compound & space group & functional & result \\
\hline
CsCuHfSe2S & Cmcm, #63 & r2SCAN+rVV10 & selenium 4p band centre (filled states only, valence band top at zero) -3.09 eV; electron occupation of the 3p subshell per sulfur atom 4.9; sulfur 3p band centre (filled states only, valence band top at zero) -3.79 eV \\
skutterudite Sn3Ir2S3 & R-3 & r2SCAN & sulfur 3p band centre (filled states only, valence band top at zero) -4.39 eV \\
Tl2PrNdS4 & P2/m, #10 & r2SCAN+rVV10 & sulfur 3p band centre (filled states only, valence band top at zero) -2.38 eV \\
CsBaPaS4 & I4mm, #107 & r2SCAN+rVV10 & protactinium 5f band centre (filled states only, valence band top at zero) -1.24 eV; electron occupation of the 3p subshell per sulfur atom 4.7; sulfur 3p band centre (filled states only, valence band top at zero) -1.58 eV \\